Calculated properties

With DFT (r2SCAN), we obtain for ScZrRh2 [Fm-3m] (remark: without LO-TO splitting) a maximum zone-center phonon frequency (no LO-TO splitting) of 243 cm⁻¹.